Calculated properties

formula	symmetry	system	theory	remark	result
sanbornite (BaSi2O5)	-	p-type conduction	HSE06 + spin-orbit coupling	The holes are so heavy that they may hop rather than move in bands, which the calculation assumes	max. power factor/τ (T = 300 K) 7.5 ×10¹⁰ W/(m K² s)
LuYO4	Cm	electrons as charge carriers	HSE06 + spin-orbit coupling	-	max. power factor/τ (T = 300 K) 29 ×10¹⁰ W/(m K² s); max. power factor/τ (T = 600 K) 54 ×10¹⁰ W/(m K² s); max. power factor/τ (T = 900 K) 66 ×10¹⁰ W/(m K² s)
Bi2Ca2Sr2Se	I4/mmm	electrons as charge carriers	r²SCAN + spin-orbit coupling	The undoped crystal's own electrons and holes change the coefficient by 10 μV/K or more up to 10¹⁸ per cm³ at 900 K, and the second set's often at heavier doping and lower temperature too. Those values hang on the gap, and on giving electrons and holes the same relaxation time. r2SCAN usually makes a gap too narrow. HSE06 gives these bands a gap of 0.48 eV	max. power factor/τ (T = 900 K) 34 ×10¹⁰ W/(m K² s)
Ge2Sb2Se5	P-3m1	p-type conduction	r²SCAN + spin-orbit coupling	The undoped crystal's own electrons and holes change the coefficient by 10 μV/K or more up to 10¹⁸ per cm³ at 600 K and up to 10¹⁹ at 900 K, and the second set's often at heavier doping and lower temperature too. Those values hang on the gap, and on giving electrons and holes the same relaxation time. r2SCAN usually makes a gap too narrow. HSE06 gives these bands a gap of 0.38 eV	max. power factor/τ (T = 300 K) 22 ×10¹⁰ W/(m K² s); max. power factor/τ (T = 600 K) 60 ×10¹⁰ W/(m K² s); max. power factor/τ (T = 900 K) 86 ×10¹⁰ W/(m K² s)
SnPO3F	P2_1/c	p-type conduction	r²SCAN + spin-orbit coupling	-	(PF/τ)_max (300 K, abs(S) ≥ 100 μV/K) 6.8 ×10¹⁰ W/(m K² s)
Pd2OF2	I41/amd	holes	HSE06 + spin-orbit coupling	The holes are so heavy that they may hop rather than move in bands, which the calculation assumes	max. power factor/τ (T = 300 K) 17 ×10¹⁰ W/(m K² s); max. power factor/τ (T = 600 K) 25 ×10¹⁰ W/(m K² s); max. power factor/τ (T = 900 K) 25 ×10¹⁰ W/(m K² s)
ordered Mg0.8Cd0.2Te	P3m1	p-type conduction	r²SCAN + spin-orbit coupling	-	max. power factor/τ (T = 300 K) 1.5 ×10¹⁰ W/(m K² s); max. power factor/τ (T = 600 K) 4.8 ×10¹⁰ W/(m K² s); max. power factor/τ (T = 900 K) 11 ×10¹⁰ W/(m K² s)
ordered Mg0.2Zn0.8Te	P3m1	p-type conduction	r²SCAN + spin-orbit coupling	-	(PF/τ)_max (300 K, abs(S) ≥ 100 μV/K) 3.1 ×10¹⁰ W/(m K² s)
skippenite (Bi2TeSe2)	R-3m	p-type conduction	r²SCAN + spin-orbit coupling	The undoped crystal's own electrons and holes change the coefficient by 10 μV/K or more up to 10¹⁹ per cm³ at 300 K, up to 10²⁰ at 600 K and up to 10²⁰ at 900 K, and the second set's often at heavier doping and lower temperature too. Those values, of which some even have their sign reversed, hang on the gap, and on giving electrons and holes the same relaxation time. r2SCAN usually makes a gap too narrow. HSE06 gives these bands a gap of 0.19 eV	max. power factor/τ (T = 600 K) 53 ×10¹⁰ W/(m K² s)
Zr4CaO9	C2/m	p-type conduction	HSE06 + spin-orbit coupling	-	(PF/τ)_max (300 K, abs(S) ≥ 100 μV/K) 2.1 ×10¹⁰ W/(m K² s)
C3H11AlOSi	C2/c	p-type conduction	HSE06 + spin-orbit coupling	-	max. power factor/τ (T = 300 K) 11 ×10¹⁰ W/(m K² s); max. power factor/τ (T = 600 K) 16 ×10¹⁰ W/(m K² s); max. power factor/τ (T = 900 K) 17 ×10¹⁰ W/(m K² s)
Ga4HgAs4S	R3m	p-type conduction	r²SCAN + spin-orbit coupling	The undoped crystal's own electrons and holes change the coefficient by 10 μV/K or more up to 10¹⁸ per cm³ at 900 K, and the second set's often at heavier doping and lower temperature too. Those values hang on the gap, and on giving electrons and holes the same relaxation time. r2SCAN usually makes a gap too narrow. HSE06 gives these bands a gap of 1.01 eV	max. power factor/τ (T = 600 K) 19 ×10¹⁰ W/(m K² s); max. power factor/τ (T = 900 K) 39 ×10¹⁰ W/(m K² s)